r²SCAN predicts that tetragonal HgCoS$_4$C$_4$N$_4$ (I$\bar{4}$) has a band gap pressure coefficient of -168 meV/GPa, a computed V(dE_g/dV) of 1.07 eV, a computed V(∂E$_g$^dir/∂V) of 0.53 eV, a logarithmic volume derivative of the magnetic moment of 0.00 and a B of 6.4 GPa. r²SCAN predicts that orthorhombic IrSc$_2$BiO$_8$ (Cmmm) has a band gap pressure coefficient of 0.6 meV/GPa, a computed V(dE_g/dV) of -0.11 eV, a computed V(∂E$_g$^dir/∂V) of 0.03 eV, a logarithmic volume derivative of the magnetic moment of 0.26 and a B of 176 GPa. r²SCAN gives orthorhombic MoYB$_4$ (Pbam) a band gap pressure coefficient of -4.2 meV/GPa, a computed V(dE_g/dV) of 0.93 eV, a computed V(∂E$_g$^dir/∂V) of 0.64 eV and a B of 220 GPa. r²SCAN predicts that Rb$_2$LiAsO$_4$ (Cmc2$_1$, No. 36) has a band gap pressure coefficient of 107 meV/GPa, a computed V(dE_g/dV) of -4.11 eV, a computed V(∂E$_g$^dir/∂V) of -4.30 eV and a B of 38.5 GPa. r²SCAN+U gives tetragonal CoSb$_2$O$_6$ (P4$_2$/mnm) a band gap pressure coefficient of 25.0 meV/GPa, a computed V(dE_g/dV) of -4.90 eV, a computed V(∂E$_g$^dir/∂V) of -4.90 eV, a logarithmic volume derivative of the magnetic moment of 0.00 and a B of 196 GPa. r²SCAN+rVV10 predicts that SbS2 (P21) has a band gap pressure coefficient of -108 meV/GPa, a computed V(dE_g/dV) of 2.10 eV, a computed V(∂E$_g$^dir/∂V) of 2.33 eV and a B of 19.4 GPa. r²SCAN+rVV10 predicts that monoclinic GaLaBaSe$_4$ (P2$_1$/m) has a band gap pressure coefficient of -80.6 meV/GPa, a computed V(dE_g/dV) of 3.18 eV, a computed V(∂E$_g$^dir/∂V) of 3.37 eV and a B of 39.5 GPa. r²SCAN gives Ag2HfS3 (C2/m) a band gap pressure coefficient of -22.8 meV/GPa, a computed V(dE_g/dV) of 1.59 eV, a computed V(∂E$_g$^dir/∂V) of 1.65 eV and a B of 69.7 GPa. r²SCAN+rVV10 predicts that orthorhombic Au$_2$O$_7$Te$_2$ (Pba2) has a band gap pressure coefficient of -37.2 meV/GPa, a computed V(dE_g/dV) of 1.32 eV, a computed V(∂E$_g$^dir/∂V) of 1.37 eV and a B of 35.6 GPa. r²SCAN predicts that orthorhombic Bi$_2$CaO$_4$ (Imma) has a band gap pressure coefficient of 0.5 meV/GPa, a computed V(dE_g/dV) of -0.05 eV, a computed V(∂E$_g$^dir/∂V) of -0.14 eV and a B of 110 GPa. r²SCAN predicts that triclinic MgCu$_6$La$_4$S$_{10}$ (P$\bar{1}$) has a band gap pressure coefficient of 1.0 meV/GPa, a computed V(dE_g/dV) of -0.08 eV, a computed V(∂E$_g$^dir/∂V) of -0.66 eV and a B of 78.1 GPa. r²SCAN gives monoclinic AgAl$_2$O$_6$As (C2/c) a band gap pressure coefficient of 1.7 meV/GPa, a computed V(dE_g/dV) of -0.16 eV, a computed V(∂E$_g$^dir/∂V) of 0.59 eV and a B of 99.2 GPa.